We ran r2SCAN+rVV10 on Ba$_4$PS$_2$ (Cmcm, orthorhombic) and found that its mean atoms-in-molecules (AIM) basin volume for Ba is 31.6 Å3, its mean atoms-in-molecules (AIM) basin volume for P is 46.7 Å3 and its mean atoms-in-molecules (AIM) basin volume for S is 36.7 Å3.
We ran DFT (r2SCAN) on GaAgCoLa$_2$ (P2$_1$/m, monoclinic) and found that its mean atoms-in-molecules (AIM) basin volume for La is 25.4 Å3, its mean atoms-in-molecules (AIM) basin volume for Co is 18.9 Å3, its mean atoms-in-molecules (AIM) basin volume for Ag is 30.5 Å3 and its mean atoms-in-molecules (AIM) basin volume for Ga is 22.1 Å3.
We ran DFT (r2SCAN) on Y6Ag2Ge (P-62m) and found that its mean atoms-in-molecules (AIM) basin volume for Y is 21.6 Å3, its mean atoms-in-molecules (AIM) basin volume for Ag is 38.9 Å3 and its mean atoms-in-molecules (AIM) basin volume for Ge is 36.3 Å3.
We ran DFT (r2SCAN) on Zn$_2$Cu$_4$Ca$_3$ (C2/m, monoclinic) and found that its mean atoms-in-molecules (AIM) basin volume for Ca is 15.3 Å3, its mean atoms-in-molecules (AIM) basin volume for Cu is 21.8 Å3 and its mean atoms-in-molecules (AIM) basin volume for Zn is 22.1 Å3.